{"compound": "Pt₄Ni₃Sn", "space_group": "I4/mmm", "system": "spin-paired calculation", "method": "HISS", "density of states within about 0.4 eV of the Fermi energy [states/eV per atom]": 0.839}
{"compound": "LaFe4Al8", "space_group": "I4/mmm", "method": "r²SCAN+rVV10", "density of states within about 0.4 eV of the Fermi energy [states/eV per atom]": 0.514, "degree of spin polarisation around EF [%]": -41.07, "largest local spin magnetic moment μ_spin [Bohr magnetons]": 2.093}